DFT results

r2SCAN meta-GGA predicts that an O atom (bonded to 3 Ga; 3.63 Å from the defect) at interstitial H (charge +1; as a hydroxyl; nearest metals Ga at 2.4 Å, Ga at 2.6 Å, Zn at 2.6 Å, Zn at 2.9 Å and Ga at 3.0 Å) in reduced-density amorphous InGaZnO₄ (ρ = 5.53 g cm⁻³) (remark: not checked against measurements; a learned potential made the glass; without the cell's charged background, about 0.2 eV higher per unit of positive charge; with the core hole its sign may differ) has an O 1s binding energy shift in the initial-state approximation, relative to the O mean in the pristine film of 0.98 eV and a ΔEB(O 1s, initial state) with respect to the same site in the defect-free cell of 0.12 eV. r2SCAN meta-GGA predicts that an O atom (bonded to 3 Ga; 3.51 Å from the defect) at interstitial H (charge -1; as a hydroxyl; nearest metals Zn at 2.4 Å, Zn at 2.5 Å, Zn at 2.6 Å, Ga at 2.6 Å and Zn at 3.0 Å) in amorphous In-Ga-Zn-O (In:Ga:Zn = 1:3:6) (remark: not checked against measurements; a learned potential made the glass; metals trap two of the electrons, and in HSE06 such forms are almost never as stable as charge +1; includes a lasting rearrangement of the glass; without the cell's charged background, about 0.2 eV higher per unit of positive charge; with the core hole its sign may differ) has an O 1s binding energy shift in the initial-state approximation, relative to the O mean in the pristine film of 0.68 eV and a ΔEB(O 1s, initial state) with respect to the same site in the defect-free cell of 0.08 eV. r2SCAN meta-GGA gives an O atom (bonded to 3 Ga; 2.91 Å from the defect) at an O vacancy holding one H (charge -1; as H on metal; the missing O was bonded to 3 Ga; nearest metals Ga at 1.7 Å, Ga at 1.8 Å, Ga at 2.5 Å, Ga at 3.0 Å and Ga at 3.7 Å) in non-crystalline Ga₂O₃ (remark: not checked against measurements; a learned potential made the glass; metals trap two of the electrons, and in HSE06 such forms are almost never as stable as charge +1; without the cell's charged background, about 0.2 eV higher per unit of positive charge; with the core hole its sign may differ) an O 1s binding energy shift in the initial-state approximation, relative to the O mean in the pristine film of 0.51 eV and a ΔEB(O 1s, initial state) with respect to the same site in the defect-free cell of -0.32 eV. r2SCAN meta-GGA predicts that an O atom (bonded to 3 Ga; 2.76 Å from the defect) at interstitial H (charge -1; as a hydroxyl; nearest metals Zn at 2.3 Å, Zn at 2.4 Å, Ga at 2.7 Å, Zn at 2.7 Å and Ga at 2.7 Å) in amorphous In-Ga-Zn oxide (In:Ga:Zn = 2:2:1) (remark: not checked against measurements; a learned potential made the glass; the structure isn't a minimum in HSE06; metals trap two of the electrons, and in HSE06 such forms are almost never as stable as charge +1; without the cell's charged background, about 0.2 eV higher per unit of positive charge; with the core hole its sign may differ) has an O 1s binding energy shift in the initial-state approximation, relative to the O mean in the pristine film of 0.33 eV and a ΔEB(O 1s, initial state) with respect to the same site in the defect-free cell of -0.56 eV. r2SCAN meta-GGA gives an O atom (of a hydroxyl; neighbours In at 2.11 Å (which has 6 O), In at 2.14 Å (6 O); H at 0.983 Å; 0.98 Å from the defect) at interstitial H (charge -1; as a hydroxyl; nearest metals In at 2.6 Å, Ga at 2.7 Å, In at 2.7 Å, In at 3.1 Å and Zn at 3.2 Å) in amorphous In-Ga-Zn-O (In:Ga:Zn = 10:1:1) (remark: not checked against measurements; a learned potential made the glass; metals trap two of the electrons, and in HSE06 such forms are almost never as stable as charge +1; includes a lasting rearrangement of the glass; without the cell's charged background, about 0.2 eV higher per unit of positive charge; with the core hole its sign may differ) an O 1s binding energy shift in the initial-state approximation, relative to the O mean in the pristine film of 1.03 eV and a ΔEB(O 1s, initial state) with respect to the same site in the defect-free cell of 1.26 eV. r2SCAN meta-GGA gives an O atom (bonded to 3 Ga; 2.59 Å from the defect) at an O vacancy (charge +2; the missing O was bonded to 3 Ga; nearest metals Ga at 2.2 Å, Ga at 2.2 Å, Ga at 2.8 Å, Ga at 3.3 Å and Zn at 3.4 Å) in amorphous Ga-Zn oxide (Ga:Zn = 2:1) (remark: not checked against measurements; a learned potential made the glass; includes a lasting rearrangement of the glass; without the cell's charged background, about 0.2 eV higher per unit of positive charge; with the core hole its sign may differ) an O 1s binding energy shift in the initial-state approximation, relative to the O mean in the pristine film of 0.55 eV and a ΔEB(O 1s, initial state) with respect to the same site in the defect-free cell of 0.57 eV. r2SCAN meta-GGA gives an O atom (bonded to 1 In, 1 Ga and 1 Zn; to 1 In, 2 Ga and 1 Zn without the defect; 3.12 Å from the defect) at an O vacancy (charge 0; the missing O was bonded to 3 In and 1 Ga; nearest metals Ga at 1.7 Å, In at 2.2 Å, In at 2.5 Å, In at 2.6 Å and Zn at 3.1 Å) in amorphous In-Ga-Zn oxide (In:Ga:Zn = 1:3:2) (remark: not checked against measurements; a learned potential made the glass; with the core hole its sign may differ) an O 1s binding energy shift in the initial-state approximation, relative to the O mean in the pristine film of 0.49 eV and a ΔEB(O 1s, initial state) with respect to the same site in the defect-free cell of -0.05 eV. r2SCAN meta-GGA gives an O atom (bonded to 3 In; to 3 In and 1 Ga without the defect; 2.80 Å from the defect) at an O vacancy (charge 0; the missing O was bonded to 1 In and 2 Ga; nearest metals Ga at 1.4 Å, In at 1.9 Å, Ga at 2.0 Å, In at 3.5 Å and In at 3.6 Å) in amorphous In-Ga-Zn-O (In:Ga:Zn = 4:1:1) (remark: not checked against measurements; a learned potential made the glass; with the core hole its sign may differ) an O 1s binding energy shift in the initial-state approximation, relative to the O mean in the pristine film of -0.54 eV and a ΔEB(O 1s, initial state) with respect to the same site in the defect-free cell of -0.29 eV. r2SCAN meta-GGA predicts that an O atom (bonded to 2 Ga and 1 Zn; 3.46 Å from the defect) at interstitial H (charge -1; as H on metal; nearest metals Ga at 1.6 Å, Zn at 2.0 Å, Zn at 2.8 Å, Zn at 2.9 Å and Zn at 3.1 Å) in amorphous gallium zinc oxide with an atomic Ga:Zn ratio of 1:5 (remark: not checked against measurements; a learned potential made the glass; usually not the lowest form at this charge; includes a lasting rearrangement of the glass; without the cell's charged background, about 0.2 eV higher per unit of positive charge; with the core hole its sign may differ) has an O 1s binding energy shift in the initial-state approximation, relative to the O mean in the pristine film of 0.29 eV and a ΔEB(O 1s, initial state) with respect to the same site in the defect-free cell of 0.09 eV. r2SCAN meta-GGA gives an O atom (bonded to 2 In, 1 Ga and 1 Zn; 2.53 Å from the defect) at interstitial H (charge -1; as H on metal; nearest metals Zn at 1.7 Å, In at 2.0 Å, Ga at 2.5 Å, Zn at 3.0 Å and In at 3.1 Å) in amorphous In-Ga-Zn-O (In:Ga:Zn = 4:2:3) (remark: not checked against measurements; a learned potential made the glass; usually not the lowest form at this charge; includes a lasting rearrangement of the glass; without the cell's charged background, about 0.2 eV higher per unit of positive charge; with the core hole its sign may differ) an O 1s binding energy shift in the initial-state approximation, relative to the O mean in the pristine film of 0.03 eV and a ΔEB(O 1s, initial state) with respect to the same site in the defect-free cell of -0.44 eV. r2SCAN meta-GGA predicts that an O atom (bonded to 1 In, 2 Ga and 1 Zn; to 2 Ga and 1 Zn without the defect; 3.95 Å from the defect) at an O vacancy holding two H (charge 0; as two H on metals; the missing O was bonded to 4 In; nearest metals In at 1.9 Å, In at 2.4 Å, In at 2.6 Å, In at 3.5 Å and In at 3.6 Å) in amorphous In-Ga-Zn-O (In:Ga:Zn = 2:1:1) (remark: not checked against measurements; a learned potential made the glass; includes a lasting rearrangement of the glass; with the core hole its sign may differ) has an O 1s binding energy shift in the initial-state approximation, relative to the O mean in the pristine film of 0.06 eV and a ΔEB(O 1s, initial state) with respect to the same site in the defect-free cell of 0.67 eV. r2SCAN meta-GGA predicts that an O atom (bonded to 1 In and 2 Zn; 2.93 Å from the defect) at an O vacancy holding two H (charge 0; as two H on metals; the missing O was bonded to 1 Ga and 2 Zn; nearest metals Zn at 1.8 Å, Zn at 1.9 Å, Ga at 2.4 Å, Zn at 3.3 Å and Ga at 3.3 Å) in amorphous In-Ga-Zn-O (In:Ga:Zn = 1:1:4) (remark: not checked against measurements; a learned potential made the glass; with the core hole its sign may differ) has an O 1s binding energy shift in the initial-state approximation, relative to the O mean in the pristine film of -0.54 eV and a ΔEB(O 1s, initial state) with respect to the same site in the defect-free cell of 0.08 eV. r2SCAN meta-GGA gives an O atom (bonded to 4 Zn; 3.85 Å from the defect) at an O vacancy (charge +2; the missing O was bonded to 2 In and 2 Zn; nearest metals In at 2.1 Å, Zn at 2.6 Å, Zn at 2.6 Å, In at 2.7 Å and Zn at 3.2 Å) in amorphous indium zinc oxide with an atomic In:Zn ratio of 1:3 (remark: not checked against measurements; a learned potential made the glass; includes a lasting rearrangement of the glass; without the cell's charged background, about 0.2 eV higher per unit of positive charge; with the core hole its sign may differ) an O 1s binding energy shift in the initial-state approximation, relative to the O mean in the pristine film of -0.30 eV and a ΔEB(O 1s, initial state) with respect to the same site in the defect-free cell of -0.14 eV. r2SCAN meta-GGA gives an O atom (bonded to 2 In and 2 Zn; 3.27 Å from the defect) at interstitial H (charge -1; as H on metal; nearest metals In at 1.9 Å, In at 2.0 Å, In at 2.2 Å, In at 3.2 Å and Zn at 3.3 Å) in amorphous indium zinc oxide with an atomic In:Zn ratio of 5:1 (remark: not checked against measurements; a learned potential made the glass; usually not the lowest form at this charge; without the cell's charged background, about 0.2 eV higher per unit of positive charge; with the core hole its sign may differ) an O 1s binding energy shift in the initial-state approximation, relative to the O mean in the pristine film of 0.28 eV and a ΔEB(O 1s, initial state) with respect to the same site in the defect-free cell of -0.11 eV. r2SCAN meta-GGA predicts that an O atom (bonded to 2 In, 1 Ga and 1 Zn; 3.97 Å from the defect) at an O vacancy (charge +2; the missing O was bonded to 4 In; nearest metals In at 2.0 Å, In at 2.3 Å, In at 2.4 Å, In at 2.4 Å and Ga at 3.3 Å) in amorphous In-Ga-Zn-O (In:Ga:Zn = 3:1:2) (remark: not checked against measurements; a learned potential made the glass; includes a lasting rearrangement of the glass; without the cell's charged background, about 0.2 eV higher per unit of positive charge; with the core hole its sign may differ) has an O 1s binding energy shift in the initial-state approximation, relative to the O mean in the pristine film of 0.03 eV and a ΔEB(O 1s, initial state) with respect to the same site in the defect-free cell of -0.03 eV. r2SCAN meta-GGA gives an O atom (bonded to 2 In and 2 Zn; to 2 In and 1 Zn without the defect; 3.62 Å from the defect) at an O vacancy holding one H (charge -1; as H on metal; the missing O was bonded to 1 In, 1 Ga and 2 Zn; nearest metals Zn at 2.0 Å, In at 2.1 Å, Zn at 2.3 Å, Ga at 2.4 Å and Zn at 2.9 Å) in amorphous In-Ga-Zn-O (In:Ga:Zn = 5:1:6) (remark: not checked against measurements; a learned potential made the glass; it may ionize in a larger cell; metals trap two of the electrons, and in HSE06 such forms are almost never as stable as charge +1; without the cell's charged background, about 0.2 eV higher per unit of positive charge; with the core hole its sign may differ) an O 1s binding energy shift in the initial-state approximation, relative to the O mean in the pristine film of 0.02 eV and a ΔEB(O 1s, initial state) with respect to the same site in the defect-free cell of 0.10 eV. r2SCAN meta-GGA predicts that an O atom (bonded to 1 In and 2 Ga; 3.88 Å from the defect) at interstitial H (charge -1; as H on metal; nearest metals In at 1.8 Å, In at 2.1 Å, Ga at 2.9 Å, In at 3.0 Å and Ga at 3.4 Å) in amorphous In-Ga-Zn-O (In:Ga:Zn = 2:3:1) (remark: not checked against measurements; a learned potential made the glass; usually not the lowest form at this charge; without the cell's charged background, about 0.2 eV higher per unit of positive charge; with the core hole its sign may differ) has an O 1s binding energy shift in the initial-state approximation, relative to the O mean in the pristine film of -0.46 eV and a ΔEB(O 1s, initial state) with respect to the same site in the defect-free cell of -0.19 eV. r2SCAN meta-GGA predicts that an O atom (bonded to 1 In and 3 Zn; 3.46 Å from the defect) at interstitial H (charge +1; as a hydroxyl; nearest metals Zn at 2.5 Å, In at 2.7 Å, In at 2.7 Å, In at 2.7 Å and Zn at 2.9 Å) in amorphous In-Ga-Zn-O (In:Ga:Zn = 2:1:3) (remark: not checked against measurements; a learned potential made the glass; includes a lasting rearrangement of the glass; without the cell's charged background, about 0.2 eV higher per unit of positive charge; with the core hole its sign may differ) has an O 1s binding energy shift in the initial-state approximation, relative to the O mean in the pristine film of -0.31 eV and a ΔEB(O 1s, initial state) with respect to the same site in the defect-free cell of 0.15 eV. PBEsol on HSE06 geometries gives the model's only O atom bonded to four Hf in the amorphous Hf0.5Zr0.5O2 in a stack of amorphous SiO₂ capped with amorphous Hf₀.₅Zr₀.₅O₂ (remark: atoms' shifts narrowly missed their lab check; one small model of the interface) an O 1s initial-state CLS with respect to the average line position in the a-Hf₀.₅Zr₀.₅O₂ interior of -0.07 eV. r2SCAN meta-GGA predicts that an O atom (of a hydroxyl; neighbours Zn at 2.03 Å (which has 4 O), Zn at 2.07 Å (4 O), In at 2.27 Å (6 O); H at 0.988 Å; 0.99 Å from the defect) at interstitial H (charge +1; as a hydroxyl; nearest metals Zn at 2.2 Å, Zn at 2.5 Å, Zn at 2.5 Å, In at 2.7 Å and Zn at 3.1 Å) in amorphous In-Ga-Zn-O (In:Ga:Zn = 1:1:2) (remark: not checked against measurements; a learned potential made the glass; without the cell's charged background, about 0.2 eV higher per unit of positive charge; with the core hole its sign may differ) has an O 1s binding energy shift in the initial-state approximation, relative to the O mean in the pristine film of 1.07 eV and a ΔEB(O 1s, initial state) with respect to the same site in the defect-free cell of 1.74 eV. r2SCAN meta-GGA predicts that an O atom (bonded to 3 In and 1 Ga; 2.99 Å from the defect) at an O vacancy (charge +2; the missing O was bonded to 3 In and 1 Ga; nearest metals In at 2.2 Å, Ga at 2.3 Å, In at 2.3 Å, In at 2.8 Å and Ga at 3.1 Å) in amorphous In-Ga oxide (In:Ga = 3:1) (remark: not checked against measurements; a learned potential made the glass; without the cell's charged background, about 0.2 eV higher per unit of positive charge; with the core hole its sign may differ) has an O 1s binding energy shift in the initial-state approximation, relative to the O mean in the pristine film of 0.49 eV and a ΔEB(O 1s, initial state) with respect to the same site in the defect-free cell of 0.00 eV. r2SCAN meta-GGA predicts that an O atom (bonded to 4 In; 3.50 Å from the defect) at an O vacancy holding one H (charge -1; as H on metal; the missing O was bonded to 3 In; nearest metals In at 1.8 Å, In at 1.9 Å, In at 2.2 Å, In at 3.5 Å and In at 3.5 Å) in amorphous In2O3 (remark: not checked against measurements; a learned potential made the glass; it may ionize in a larger cell; metals trap two of the electrons, and in HSE06 such forms are almost never as stable as charge +1; without the cell's charged background, about 0.2 eV higher per unit of positive charge; with the core hole its sign may differ) has an O 1s binding energy shift in the initial-state approximation, relative to the O mean in the pristine film of 0.22 eV and a ΔEB(O 1s, initial state) with respect to the same site in the defect-free cell of 0.02 eV. r2SCAN meta-GGA predicts that an O atom (bonded to 3 Ga; 2.91 Å from the defect) at an O vacancy holding two H (charge 0; as two H on metals; the missing O was bonded to 3 Ga; nearest metals Ga at 2.0 Å, Ga at 2.0 Å, Ga at 2.5 Å, Ga at 3.2 Å and Ga at 3.6 Å) in amorphous indium gallium oxide with an atomic In:Ga ratio of 1:5 (remark: not checked against measurements; a learned potential made the glass; with the core hole its sign may differ) has an O 1s binding energy shift in the initial-state approximation, relative to the O mean in the pristine film of 0.01 eV and a ΔEB(O 1s, initial state) with respect to the same site in the defect-free cell of -0.05 eV.